Simulation summary

Compound, Symmetry, System, Theory, Remark, Result
ruthenium monosilicide (RuSi), Pm-3m, "Ru randomly substituted for Si, 2.8 defects per 100 lattice sites, i.e. 6% of the Si sublattice", r²SCAN on PBEsol geometries, -, approximate Si share of the projected DOS at the Fermi level 12 %; approximate Ru share of the projected DOS at the Fermi level 88 %
TaC, Fm-3m, "randomly placed C vacancies, 2.9 per 100 lattice sites, or 6% of the C sites", r²SCAN on PBEsol geometries, -, approximate Ta share of the projected DOS at the Fermi level 86 %; approximate C share of the projected DOS at the Fermi level 14 %
titanium disilicide (TiSi2), Fddd, "Si randomly substituted for Ti, 11.9 defects per 100 lattice sites, i.e. 36% of the Ti sublattice", r²SCAN on PBEsol geometries, "the lattice partly rebuilt itself on relaxing; a cell changed shape, which a film might not allow; not fully relaxed", approximate Ti share of the projected DOS at the Fermi level 64 %; approximate Si share of the projected DOS at the Fermi level 36 %
copper dialuminide (CuAl2), I4/mcm, "Al randomly substituted for Cu, 2.9 defects per 100 lattice sites, i.e. 9% of the Cu sublattice", r²SCAN on PBEsol geometries, -, approximate Cu share of the projected DOS at the Fermi level 51 %; approximate Al share of the projected DOS at the Fermi level 49 %
Ta2Si, I4/mcm, "randomly placed Ta vacancies, 6.2 per 100 lattice sites, or 9% of the Ta sites", r²SCAN on PBEsol geometries, -, approximate Ta share of the projected DOS at the Fermi level 98 %; approximate Si share of the projected DOS at the Fermi level 2 %
hafnium nitride (HfN), Fm-3m, "H randomly substituted for N, 12.0 defects per 100 lattice sites, i.e. 24% of the N sublattice", r²SCAN on PBEsol geometries, -, approximate Hf share of the projected DOS at the Fermi level 87 %; approximate N share of the projected DOS at the Fermi level 13 %; approximate H share of the projected DOS at the Fermi level 0.0 %
yttrium monosilicide (YSi), Cmcm, "random vacancies on the Si sublattice, 6.2 defects per 100 lattice sites, i.e. 12% of the Si sublattice", r²SCAN on PBEsol geometries, "run without spin, though such a defect may be magnetic", approximate Y share of the projected DOS at the Fermi level 90 %; approximate Si share of the projected DOS at the Fermi level 10 %
nickel monoaluminide (NiAl), Pm-3m, "carbon atoms inserted at random interstitial positions, 2.8 per 100 host sites, initial site from a DFT search", r²SCAN on PBEsol geometries, the interstitials may not be on their most stable site; many interstitials left their starting site, approximate Ni share of the projected DOS at the Fermi level 90 %; approximate Al share of the projected DOS at the Fermi level 9 %; approximate C share of the projected DOS at the Fermi level 2 %
LuAl3, Pm-3m, "disorder due to antisite defects, long-range order parameter S = 0.00, with 1 fully ordered and 0 fully disordered", r²SCAN on PBEsol geometries, "the lattice partly rebuilt itself on relaxing; a cell changed shape, which a film might not allow", approximate Lu share of the projected DOS at the Fermi level 69 %; approximate Al share of the projected DOS at the Fermi level 31 %
palladium silicide (Pd2Si), P-62m, "disorder due to antisite defects, long-range order parameter S = 0.90, with 1 fully ordered and 0 fully disordered", r²SCAN on PBEsol geometries, "a cell changed shape, which a film might not allow", approximate Si share of the projected DOS at the Fermi level 14 %; approximate Pd share of the projected DOS at the Fermi level 86 %
pentatitanium trisilicide (Ti5Si3), P63/mcm, "Ti randomly substituted for Si, 6.2 defects per 100 lattice sites, i.e. 17% of the Si sublattice", r²SCAN on PBEsol geometries, -, approximate Ti share of the projected DOS at the Fermi level 99 %; approximate Si share of the projected DOS at the Fermi level 1 %
OsAl, Pm-3m, "antisite disorder, long-range order parameter 0.75, where 1 is ordered and 0 random", r²SCAN on PBEsol geometries, "run without spin, though such a defect may be magnetic", approximate Al share of the projected DOS at the Fermi level 1 %; approximate Os share of the projected DOS at the Fermi level 99 %
Al3Ta, I4/mmm, "randomly placed Al vacancies, D022 structure, 6.2 per 100 lattice sites, or 8% of the Al sites", r²SCAN on PBEsol geometries, -, approximate Ta share of the projected DOS at the Fermi level 91 %; approximate Al share of the projected DOS at the Fermi level 9 %
Ti, P63/mmc, "randomly placed interstitial H atoms, 12.0 per 100 lattice sites", r²SCAN on PBEsol geometries, -, approximate Ti share of the projected DOS at the Fermi level 100 %; approximate H share of the projected DOS at the Fermi level 0.0 %
titanium monosilicide (TiSi), Pnma, "Ti randomly substituted for Si, 6.2 defects per 100 lattice sites, i.e. 12% of the Si sublattice", r²SCAN on PBEsol geometries, "run without spin, though such a defect may be magnetic", approximate Ti share of the projected DOS at the Fermi level 97 %; approximate Si share of the projected DOS at the Fermi level 3 %
nickel monosilicide (NiSi), Pnma, "Ge randomly substituted for Si, 12.0 defects per 100 lattice sites, i.e. 24% of the Si sublattice", r²SCAN on PBEsol geometries, -, approximate Ni share of the projected DOS at the Fermi level 79 %; approximate Si share of the projected DOS at the Fermi level 14 %; approximate Ge share of the projected DOS at the Fermi level 7 %
amorphous Ru80N20, -, melt-quenched, r²SCAN on PBEsol geometries, a learned potential made the glass, approximate Ru contribution to the projected density of states at the Fermi level 97 %; approximate N contribution to the projected density of states at the Fermi level 3 %
amorphous solid Mo60Si15N25, -, melt-and-quench method, r²SCAN on PBEsol geometries, a learned potential made the glass, approximate Mo contribution to the projected density of states at the Fermi level 94 %; approximate Si contribution to the projected density of states at the Fermi level 2 %; approximate N contribution to the projected density of states at the Fermi level 4 %
cobalt (Co), P63/mmc, "carbon atoms inserted at random interstitial positions, concentration of 6.2 per 100 lattice sites, magnetic moments initialized parallel", DFT (PBEsol), -, approximate Co share of the projected DOS at the Fermi level 100 %; approximate C share of the projected DOS at the Fermi level 0.0 %
trimolybdenum silicide (Mo3Si), Pm-3n, "random vacancies on the Mo sublattice, 12.0 defects per 100 lattice sites, i.e. 16% of the Mo sublattice", r²SCAN on PBEsol geometries, -, approximate Si share of the projected DOS at the Fermi level 3 %; approximate Mo share of the projected DOS at the Fermi level 97 %
titanium aluminide (TiAl), P4/mmm, "random vacancies on the Al sublattice, 5.9 defects per 100 lattice sites, i.e. 12% of the Al sublattice", r²SCAN on PBEsol geometries, -, approximate Ti share of the projected DOS at the Fermi level 98 %; approximate Al share of the projected DOS at the Fermi level 2 %
amorphous Ru35Al65, -, melt-quenched, r²SCAN on PBEsol geometries, one sample is partly crystalline; a learned potential made the glass, approximate Ru contribution to the projected density of states at the Fermi level 90 %; approximate Al contribution to the projected density of states at the Fermi level 10 %
MoSi2, I4/mmm, "randomly placed interstitial N atoms, 5.8 per 100 lattice sites", r²SCAN on PBEsol geometries, -, approximate Mo share of the projected DOS at the Fermi level 85 %; approximate Si share of the projected DOS at the Fermi level 12 %; approximate N share of the projected DOS at the Fermi level 3 %
tantalum (Ta), Im-3m, "nitrogen atoms inserted at random interstitial positions, 12.0 defects per 100 lattice sites", r²SCAN on PBEsol geometries, -, approximate Ta share of the projected DOS at the Fermi level 100 %; approximate N share of the projected DOS at the Fermi level 0.0 %